formula & symmetry & system & functional & result \\
\hline
chair graphane (CH) & - & +4.5% shear strain between [11-20] and [1-100] & non-SCC DFTB (tight binding) & theoretical smallest direct gap 10.30 eV \\
HfSnSe4 (hafnium tin selenide) & P-3m1 & - & PBE+D3(BJ) & bulk modulus 35 GPa \\
Ti2NbVO8 (titanium niobium vanadium oxide) & Pmmm & -1% biaxial strain in the (100) plane & PBEsol & density of states within about 0.4 eV of the Fermi level 0.424 states/eV per atom; spin polarisation near the Fermi level 62.30 %; largest spin moment on one atom 1.253 μB; energy relative to the unstrained cell 2.841 meV/atom; mean in-plane stress, positive in tension -3.825 GPa \\
Y-Mg-In compound YMg4In & F-43m & - & LDA & density of states within about 0.2 eV of the Fermi level 0.643 states/eV per atom \\
barium tetrafluorostannate & P4/nmm & +3% uniaxial strain along [110], other dimensions held & PBE+D3(BJ) & energy relative to the unstrained cell 2.731 meV/atom; uniaxial stress, positive in tension 1.631 GPa \\
CsCl-type YAu & - & - & BLYP & density of states within about 0.2 eV of the Fermi level 0.589 states/eV per atom; mean Fermi velocity 6.164 10⁵ m/s \\
Ge3Si & P6_3mc & -2.4% biaxial strain in the (0001) plane & PBEsol & lattice constant a 3.871 Å; lattice constant c 13.12 Å; density 4.798 g/cm³; mean distance to the nearest neighbour 2.389 Å; shortest distance from Si to its first shell of neighbours 2.380 Å; longest distance from Si to its first shell of neighbours 2.393 Å \\
Ga5AlP4As2 & Cm & -4.5% biaxial strain in the (100) plane & PBE+D3(BJ) & theoretical band gap 0.9 eV \\